First-principles data

| Formula | Symmetry | Functional | Result |
|---|---|---|---|
| CaGeAs | P4/nmm | r²SCAN | worst-axis resistivity scaling figure of merit ρ0 × λ 45.8 ×10⁻¹⁶ Ω m² |
| Mg4InGa3 | P4/mmm | r²SCAN | worst-axis resistivity scaling figure of merit ρ0 × λ 9.50 ×10⁻¹⁶ Ω m² |
| Pt5CuZn6 | Cmmm | r²SCAN | worst-axis resistivity scaling figure of merit ρ0 × λ 15.5 ×10⁻¹⁶ Ω m² |
| Cr2Pt9Sb | P4/mmm | r²SCAN | worst-axis resistivity scaling figure of merit ρ0 × λ 19.4 ×10⁻¹⁶ Ω m²; degree of spin polarization of the current 24 % |
| TiNb3V | P21/m | r²SCAN | worst-axis resistivity scaling figure of merit ρ0 × λ 15.5 ×10⁻¹⁶ Ω m² |
| Hf4NbAl3 | P4/mmm | r²SCAN | worst-axis resistivity scaling figure of merit ρ0 × λ 45.9 ×10⁻¹⁶ Ω m² |
| VFePt | Cmcm | r²SCAN | worst-axis resistivity scaling figure of merit ρ0 × λ 68.9 ×10⁻¹⁶ Ω m² |
| Ca2Co2Sn2C | C2/m | r²SCAN | worst-axis resistivity scaling figure of merit ρ0 × λ 67.1 ×10⁻¹⁶ Ω m² |
| Cu2FeTi3S8 | R-3m | r²SCAN | worst-axis resistivity scaling figure of merit ρ0 × λ 49.5 ×10⁻¹⁶ Ω m² |
| YScAu4Al2 | R-3m | r²SCAN | worst-axis resistivity scaling figure of merit ρ0 × λ 15.0 ×10⁻¹⁶ Ω m² |
| Ta5Ge | Cmmm | r²SCAN | worst-axis resistivity scaling figure of merit ρ0 × λ 22.0 ×10⁻¹⁶ Ω m² |
| Ca2RuZnN | P4/mmm | r²SCAN | worst-axis resistivity scaling figure of merit ρ0 × λ 26.9 ×10⁻¹⁶ Ω m² |
| La4SBr5 | C2/m | r2SCAN+rVV10 | worst-axis resistivity scaling figure of merit ρ0 × λ 724 ×10⁻¹⁶ Ω m² |
| CaHfPd2 | P4/mmm | r²SCAN | worst-axis resistivity scaling figure of merit ρ0 × λ 13.9 ×10⁻¹⁶ Ω m² |
| LaNi5Sn2 | Immm | r²SCAN | worst-axis resistivity scaling figure of merit ρ0 × λ 17.9 ×10⁻¹⁶ Ω m² |
| Pd25Ge9 | P-3 | r²SCAN | worst-axis resistivity scaling figure of merit ρ0 × λ 29.3 ×10⁻¹⁶ Ω m² |
| Ce2USe4 | I-42d | r2SCAN+rVV10 | worst-axis resistivity scaling figure of merit ρ0 × λ 89.6 ×10⁻¹⁶ Ω m²; degree of spin polarization of the current 79 % |
| ScZr4Te8 | R-3m | r2SCAN+rVV10 | worst-axis resistivity scaling figure of merit ρ0 × λ 59.9 ×10⁻¹⁶ Ω m² |
| Sc2Pt2Zn | P4/mbm | r²SCAN | worst-axis resistivity scaling figure of merit ρ0 × λ 15.6 ×10⁻¹⁶ Ω m² |
| Nb5Se2S2 | C2/m | r²SCAN | worst-axis resistivity scaling figure of merit ρ0 × λ 27.0 ×10⁻¹⁶ Ω m² |
| Ba4Ga3Sn | Pmm2 | r²SCAN | worst-axis resistivity scaling figure of merit ρ0 × λ 197 ×10⁻¹⁶ Ω m²; degree of spin polarization of the current 5 % |
| Ti4Nb2Ga3C3 | C2/c | r²SCAN | worst-axis resistivity scaling figure of merit ρ0 × λ 25.0 ×10⁻¹⁶ Ω m² |
| Sc4Rh2PtSn | R-3m | r²SCAN | worst-axis resistivity scaling figure of merit ρ0 × λ 21.2 ×10⁻¹⁶ Ω m² |
| TaMnB4 | P6/mmm | r²SCAN | worst-axis resistivity scaling figure of merit ρ0 × λ 10.1 ×10⁻¹⁶ Ω m²; degree of spin polarization of the current -32 % |